Simulation summary

* hexagonal BeCdSn2As2 (beryllium cadmium tin arsenide) in No. 186, start: HSE06: G₀W₀@HSE06 with spin-orbit coupling margin of the class by G0W0 0.44 eV, inversion energy by G0W0 (negative if inverted) -1.21 eV, lasting inversion energy by G0W0 -0.44 eV
* HfPtSi in Pnma, start: HSE06: G₀W₀@HSE06 with spin-orbit coupling margin of the class by G0W0 1.12 eV, inversion energy by G0W0 (negative if inverted) -1.12 eV, lasting inversion energy by G0W0 -1.12 eV
* NaHg4SbSe3 in P-43m, start: HSE06: G₀W₀@HSE06 with spin-orbit coupling margin of the class by G0W0 0.40 eV, inversion energy by G0W0 (negative if inverted) -0.71 eV, lasting inversion energy by G0W0 -0.40 eV
* rhombohedral Bi2As2Se3 in No. 166, start: HSE06: G₀W₀@HSE06 with spin-orbit coupling margin of the class by G0W0 1.08 eV, inversion energy by G0W0 (negative if inverted) -1.19 eV, lasting inversion energy by G0W0 -1.08 eV
* orthorhombic Ca2PbSnTeSe3 in No. 47, start: HSE06: G₀W₀@HSE06 with spin-orbit coupling margin of the class by G0W0 0.48 eV, inversion energy by G0W0 (negative if inverted) -0.48 eV, lasting inversion energy by G0W0 -0.48 eV
* monoclinic InGaSb2 (indium gallium antimonide) in No. 12, start: HSE06: G₀W₀@HSE06 with spin-orbit coupling margin of the class by G0W0 0.28 eV, inversion energy by G0W0 (negative if inverted) -0.28 eV, lasting inversion energy by G0W0 -0.28 eV
* cubic In-Al-Bi compound In3AlBi4 in No. 215, start: HSE06: G₀W₀@HSE06 with spin-orbit coupling margin of the class by G0W0 1.51 eV, inversion energy by G0W0 (negative if inverted) -1.51 eV, lasting inversion energy by G0W0 -1.51 eV
* hexagonal SrAuAs (strontium gold arsenide) in No. 194, start: HSE06: G₀W₀@HSE06 with spin-orbit coupling margin of the class by G0W0 0.82 eV
* tetragonal BeHgGe2As4 in No. 121, start: HSE06: G₀W₀@HSE06 with spin-orbit coupling margin of the class by G0W0 0.24 eV, inversion energy by G0W0 (negative if inverted) 0.24 eV
* rhombohedral Sb2Po2Te in No. 166, start: HSE06: G₀W₀@HSE06 with spin-orbit coupling margin of the class by G0W0 0.51 eV, inversion energy by G0W0 (negative if inverted) -0.78 eV, lasting inversion energy by G0W0 -0.51 eV
* KNa2CdBiO in Cmcm, start: HSE06: G₀W₀@HSE06 with spin-orbit coupling margin of the class by G0W0 0.40 eV, inversion energy by G0W0 (negative if inverted) -0.85 eV, lasting inversion energy by G0W0 -0.40 eV
* orthorhombic AgSbSe in No. 62, start: HSE06: G₀W₀@HSE06 with spin-orbit coupling margin of the class by G0W0 0.61 eV, inversion energy by G0W0 (negative if inverted) 0.61 eV